Computed values

formula; case; theory; remark; log10 of the rate constant of crossing the barrier in s⁻¹ (100 °C); log10 of the rate constant of crossing the barrier in s⁻¹ (200 °C); log10 of the rate constant of crossing the barrier in s⁻¹ (300 °C); log10 of the rate constant of crossing the barrier in s⁻¹ (400 °C)
a-SiO2 surface with an areal OH density of 4.1 × 10¹⁴ cm⁻²; "reaction O-H* + O-InCl2* → (O)2InCl* + HCl (later ligand exchange; following O-H* + InCl3 → O-InCl2* + HCl; the grafted In is bonded to one O and one OH of the surface), A_cell = 1.45 nm²"; transition-state theory on RPBE//r2SCAN+rVV10; "r2SCAN+rVV10 missed its lab check on barriers; may be largely strain; one patch of a glass that a learned potential made; the saddle may be that of another motion"; -5.9; -1.8; 0.9; 2.8